DFT results

compound & space group & case & method & greatest distance moved by any host atom [Å] \\
\hline
CaYSeS & #160 & Y_i^0, 28-site supercell & DFT (r2SCAN) & 2.490 \\
BaYB12 & Fm-3m & neutral Y interstitial, 56-atom cell & DFT (r2SCAN) & 1.176 \\
MgZr3Ni8 & #8 & V_Ni^0 (site 4 of 4), 36-site supercell & DFT (r2SCAN) & 0.088 \\
MgZr3C2 & #194 & Zr_i^0, 36-site supercell & DFT (r2SCAN) & 1.540 \\
LaSeCl & Pnma & neutral Cl interstitial, 24-atom cell & DFT (r2SCAN) & 1.580 \\
In3As2Sb & #164 & Cu_i^0, 24-site supercell & DFT (PBEsol) & 0.191 \\
Y3Ni2AuIn3 & #157 & O_i^0, 27-site supercell & DFT (r2SCAN) & 0.167 \\
orthorhombic CsPbCl3 & Pnma & neutral Cl vacancy (site 1 of 2), 40-atom cell & DFT (r2SCAN) & 0.362 \\